Computed values

freestanding (011)-oriented HfO2 thin film 8 cation layers thick, cut from the ferroelectric orthorhombic Pca2_1 phase, without surface passivation, polar axis along [001] by r2SCAN on r2SCAN+rVV10 geometries (remark: not checked against measurements; includes the effect of the field from its faces' net charge; it may have no barrier to the lower form; only metastable) -> excess energy per surface area (mean of both faces, relative to the crystal) 1.888 J/m², energy relative to the bulk monoclinic (P21/c) phase 608.7 meV per cation
freestanding (101)-oriented Hf0.5Zr0.5O2 thin film 8 cation layers thick, cut from the ferroelectric orthorhombic Pca2_1 phase, polar axis along c, alternating Hf and Zr planes, 1 HCl adsorbed per 37 Å² surface cell on each side by one-shot HSE06 on r2SCAN+rVV10 orbitals and geometries (remark: not checked against measurements; includes the effect of the field from its faces' net charge; it may have no barrier to the lower form; only metastable) -> excess energy per surface area (mean of both faces, relative to the crystal and free HCl at 0 K) 0.664 J/m², energy relative to the bulk monoclinic (P21/c) phase and free HCl at 0 K 256.8 meV per cation
freestanding (101)-oriented ZrO2 thin film 8 cation layers thick, cut from the ferroelectric orthorhombic Pca2_1 phase, polar axis ∥ c, double-sided H2O adsorption at 1 per 37 Å² per face by one-shot HSE06 on r2SCAN+rVV10 orbitals and geometries (remark: not checked against measurements; includes the effect of the field from its faces' net charge; it may have no barrier to the lower form; only metastable) -> excess energy per surface area (mean of both faces, relative to the crystal and free H2O at 0 K) 0.898 J/m²
unsupported (0001) nanosheet of 6 cation layers taken from the wurtzite polymorph of GaN (P6_3mc), 2×2 supercell, 1 Cl⁻ adsorbed on the positive surface and as many H⁺ on the negative surface per 35 Å² cell by PBEsol on r2SCAN+rVV10 geometries (remark: not checked against measurements; unsure, as the film's gap is nearly or fully closed in r2SCAN+rVV10; without spin, though a triplet is lower in r2SCAN+rVV10; includes the effect of the field from its faces' net charge; it may have no barrier to the lower form; only metastable) -> excess energy per surface area (mean of both faces, relative to the crystal and free HCl at 0 K) 1.865 J/m², energy relative to the bulk wurtzite (P63mc) phase and free HCl at 0 K 340.8 meV per cation, energy change from the bare film (per pair of charges put on the faces, taking up HCl, negative if favorable) -5.348 eV
a free-standing (100) film of 2 cation layers cut from α-PbO2-type (Pbcn) GeO2, indexed on a 4.3 × 5.3 × 4.8 Å cell, bare by HSE06 on r2SCAN+rVV10 geometries (remark: not checked against measurements; the film left that phase as it relaxed, and what it became depends on the search) -> excess energy per surface area (mean of both faces, relative to the crystal) 1.400 J/m², energy relative to the bulk rutile (P42/mnm) phase 1225.1 meV per cation, magnitude of the difference between its faces' vacuum levels 0.00 eV
unsupported (0001) nanosheet of 6 cation layers taken from the wurtzite polymorph of AlN (P6_3mc), (2×2) cell, OH⁻(ads) on the (+) face, H⁺(ads) on the (−) face, 1 of each per 33 Å² by LDA on r2SCAN+rVV10 geometries (remark: not checked against measurements; unsure, as the film's gap is nearly or fully closed in r2SCAN+rVV10; includes the effect of the field from its faces' net charge; it may have no barrier to the lower form; only metastable) -> excess energy per surface area (mean of both faces, relative to the crystal and free H2O at 0 K) 2.191 J/m², energy relative to the bulk wurtzite (P63mc) phase and free H2O at 0 K 379.9 meV per cation